Calculated properties

SrCaAsI [Pmm2], +1% (001) biaxial strain by DFT (PBEsol) -> electron effective mass 0.27 m_0
CaPbTi2O6 [Pmm2] by LAK (remark: doubtful) -> electron effective mass 1.08 m_0
B3NP2 [P3m1], under uniaxial strain of +0.75% in the [11-20] direction by DFT (PBE) -> electron effective mass 0.29 m_0
VReS4, two-dimensional crystal, biaxially strained in plane by -2% by BLYP (remark: doubtful) -> electron effective mass 0.66 m_0
cubic strontium hafnate by WC -> electron effective mass 0.47 m_0
InGa5N6 [Cm] by GLLB-SC -> electron effective mass 0.15 m_0
WMoO6 [P21] by DFT (PBEsol) (remark: doubtful) -> electron effective mass 0.47 m_0
Ga5AlP3As3 [Cm], +2% uniaxial strain along [100] by DFT (PBEsol) -> electron effective mass 0.09 m_0
Sc2AlN3 [P-3m1] by DFT (PBEsol) (remark: doubtful: the gap is so narrow that the bands may be inverted) -> electron effective mass 0.29 m_0
CaMgOS [Cm] by DFT (PBEsol) -> electron effective mass 0.36 m_0
ScLiSTe [Pmm2] by DFT (r2SCAN) (remark: doubtful: the gap is so narrow that the bands may be inverted) -> electron effective mass 0.27 m_0
Pb3GeSSe2Te, sheet, -0.75% uniaxial strain along a shortest lattice vector by GLLB-SC -> electron effective mass 0.16 m_0